In the lab, RbO2 (tetragonal, I4/mmm) shows a density of 3 g/cm³ (298 K). According to r2SCAN, tetragonal RbO₂ has a crystal density of 3.22 g cm⁻³.
According to HSE06, monoclinic KLaSiS₄ (P2₁, No. 4) has a computed lowest direct bandgap of 3.82 eV.
At the r2SCAN level, hexagonal Hf₆PoTe₂ (P6₃/mcm, No. 193) shows a formation enthalpy of -0.39 eV per atom.
According to r2SCAN, hexagonal Hf₉Mo₄Ni (P6₃/mmc, No. 194) has a net magnetic moment μ of 0.00 μ_B/atom.
According to r2SCAN, orthorhombic MnSnN₂ (Pna2₁, No. 33) has a volume of 14.0 A^3/atom.
According to r2SCAN+U, orthorhombic Li₃Ni₂In₃O₈ (F222, No. 22) has a crystal density of 6.13 g cm⁻³ and a decomposition energy (negative if stable) of 24 meV atom⁻¹.
At the PBEsol level, rhombohedral Tl₂BaHgF₆ (R3, No. 146) shows a volume of 21.0 A^3/atom.
According to PBE, GdO2H (R-3m) has a maximum local magnetic moment of 6.80 μ_B, a magnetization of 0.00 T and an energetic preference for ferromagnetism over the lowest-lying alternative ordering of -7 meV per magnetic atom.
In experiments on FeF3 (R-3c), the Néel temperature is 365 K (approximate). According to r2SCAN linear response, Monte Carlo, rhombohedral FeF3 (R-3c) (transition: Néel) has an antiferromagnetic ordering temperature T_N from linear-response exchange parameters of 489 K.
At the r2SCAN level, orthorhombic Fe₃CoB₂ (Fmm2, No. 42) shows a volume of 9.0 A^3/atom.
At the r2SCAN level, LiV3Os4 (Im-3m) shows a bulk elastic modulus of 284 GPa.
According to r2SCAN+rVV10, monoclinic NaCuRu₂O₆ (C2/m, No. 12) has a volume of 12.6 A^3/atom.
According to PBE, Ti6IrSb (Pm-3) has a net magnetic moment μ of 0.00 μ_B/atom.
At the r2SCAN level, orthorhombic Nb₂Mo₂O₁₁ (Imm2, No. 44) shows a crystal density of 4.57 g cm⁻³, a decomposition energy (negative if stable) of 31 meV atom⁻¹ and an E_coh of 6.12 eV per atom.
Experimentally, Cu2OCl2 (Fddd) has a density of 4080 kg/m³. At the r2SCAN+rVV10 level, melanothallite (Cu₂OCl₂) shows a crystal density of 4.18 g cm⁻³, a decomposition energy (negative if stable) of 3 meV atom⁻¹ and an E_coh of 3.54 eV per atom.
At the r2SCAN level, ThU2Se3S3 (P-62m) shows a crystal density of 8.44 g cm⁻³, a decomposition energy (negative if stable) of 32 meV atom⁻¹ and an E_coh of 5.56 eV per atom.
According to r2SCAN, monoclinic Mn₂GeO₆ (P2₁/c, No. 14) has a net magnetic moment μ of 0.00 μ_B/atom.
At the PBEsol level, trigonal NbPdP₈ (P-31c, No. 163) shows a volume of 15.5 A^3/atom.
According to PBE, orthorhombic KEuI₃ (Cmcm, No. 63) has a formation enthalpy of -1.58 eV per atom.
At the r2SCAN level, DyPtGe2 (Immm) shows a formation enthalpy of -0.94 eV per atom.
At the r2SCAN+rVV10 level, ScP3O9 (Cc) shows a net magnetic moment μ of 0.00 μ_B/atom.
According to r2SCAN+rVV10, monoclinic NbReO₄Cl₄ (Cm, No. 8) has a computed lowest direct bandgap of 2.05 eV.
According to r2SCAN, monoclinic CaMgF₄ (C2/c, No. 15) has a crystal density of 3.18 g cm⁻³, a decomposition energy (negative if stable) of 36 meV atom⁻¹ and an E_coh of 5.22 eV per atom.
According to r2SCAN, Na2MgC4 (C2/m) has a volume of 19.0 A^3/atom.
According to PBE, orthorhombic YPd₂Si (Pnma, No. 62) has a volume of 17.8 A^3/atom.
At the r2SCAN level, trigonal Cs₃Pb₃BiSb₂ (P3m1, No. 156) shows a net magnetic moment μ of 0.00 μ_B/atom.
According to r2SCAN+rVV10, rhombohedral ordered K₀.₅Li₀.₅ScTe₂ (R-3m, No. 166) has a crystal density of 4.66 g cm⁻³, a decomposition energy (negative if stable) of 3 meV atom⁻¹ and an E_coh of 4.05 eV per atom.
According to r2SCAN, monoclinic Cs₃YF₆ (P2₁/c, No. 14) has a computed lowest direct bandgap of 7.16 eV.
According to HSE06, Ba2HOCl (Cmme) has a computed energy band gap of 4.53 eV.
At the r2SCAN level, RbMgZr2F11 (Cm) shows a computed lowest direct bandgap of 6.73 eV.
According to PBE, triclinic K₃BO₃ (P-1, No. 2) has a volume of 19.3 A^3/atom.
At the HSE06 level, vacancy-ordered double perovskite Rb₂PtCl₆ (Fm-3m, No. 225) shows a computed lowest direct bandgap of 3.26 eV.